{"formula": "gaseous Ta(CH3O)(NH2)4", "xc": "ωB97X-D3(BJ)", "permanent dipole moment [D]": 0.59}
{"formula": "gaseous Ru(CH3N(CH3)NH)F4", "xc": "ωB97X-D3(BJ)", "remark": "spin-contaminated; a ground state's spin is unsure", "permanent dipole moment [D]": 9.82}
{"formula": "gaseous Cu(SiH2Cl)CpCl", "xc": "ωB97X-D3(BJ)", "remark": "a species has a lower, rearranged form", "permanent dipole moment [D]": 1.19}
{"formula": "gaseous Ti(N(CH3)2)3(SiHCl2)", "xc": "ωB97X-D3(BJ)", "permanent dipole moment [D]": 5.29}
{"formula": "gaseous WCl5(OSiMe3)", "case": "name: pentachloro(trimethylsiloxo)tungsten", "xc": "ωB97M-V without VV10//ωB97X-D3(BJ)", "total dipole moment [D]": 5.27}
{"formula": "gaseous MoO(CH3S)Cl3", "xc": "ωB97X-D3(BJ)", "permanent dipole moment [D]": 4.06}
{"formula": "gaseous TaBr2F3", "xc": "ωB97X-D3(BJ)", "permanent dipole moment [D]": 0.72}
{"formula": "gaseous BCl2(hfac)", "case": "name: dichloro(hexafluoroacetylacetonato)borane", "xc": "ωB97M-V without VV10//ωB97X-D3(BJ)", "total dipole moment [D]": 4.41}
{"formula": "gaseous ScH2Br", "xc": "ωB97X-D3(BJ)", "permanent dipole moment [D]": 0.90}
{"formula": "gaseous Ir(PH2)(CO)2", "xc": "ωB97X-D3(BJ)", "permanent dipole moment [D]": 1.58}
{"formula": "gaseous Hf(OSiH2OSiH2OSiH2(cyclo[C(CH3)CHCHCHCH]))(CH3O)(MeCp)(CH3)", "xc": "ωB97X-D3(BJ)", "permanent dipole moment [D]": 2.61}
{"formula": "gaseous HfBrF3", "xc": "ωB97X-D3(BJ)", "permanent dipole moment [D]": 0.04}
{"formula": "gaseous SiI(N(CH3)2)3", "xc": "ωB97X-D3(BJ)", "permanent dipole moment [D]": 3.03}
{"formula": "gaseous LiC11H25N2Si, the monomer of Li2(C11H25N2Si)2 (C11H25N2Si has SMILES CC(C)[N-][Si](C)(C)CN1CCCCC1)", "case": "from the crystal with space group C2/c, Z = 2 per primitive cell", "xc": "rev-vdW-DF2", "total dipole moment [D]": 5.52}
{"formula": "gaseous IrH2(OH)(PF3)3", "xc": "ωB97X-D3(BJ)", "permanent dipole moment [D]": 1.61}
{"formula": "gaseous Ti(NH2)2F2", "xc": "ωB97X-D3(BJ)", "permanent dipole moment [D]": 3.05}
{"formula": "gaseous MoCl2F4", "xc": "ωB97X-D3(BJ)", "permanent dipole moment [D]": 1.34}
{"formula": "gaseous CoH(CH3O)(CO)3", "xc": "ωB97X-D3(BJ)", "permanent dipole moment [D]": 1.83}
{"formula": "gaseous Ru(OH)F5", "xc": "ωB97X-D3(BJ)", "remark": "spin-contaminated", "permanent dipole moment [D]": 4.08}
{"formula": "gaseous V(CH3N(CH3)NH)Cl3", "xc": "ωB97X-D3(BJ)", "permanent dipole moment [D]": 7.02}
{"formula": "gaseous RhH(EtCp)F(CO)", "xc": "ωB97X-D3(BJ)", "permanent dipole moment [D]": 4.86}
{"formula": "gaseous Al(CH3)ClF", "xc": "ωB97X-D3(BJ)", "permanent dipole moment [D]": 2.23}
{"formula": "gaseous Si(OSiH3)3(cyclo[C(CH2CH3)CHCHCHCH])", "xc": "ωB97X-D3(BJ)", "permanent dipole moment [D]": 0.65}
{"formula": "gaseous Sc(CH3)CpCl", "xc": "ωB97X-D3(BJ)", "permanent dipole moment [D]": 3.03}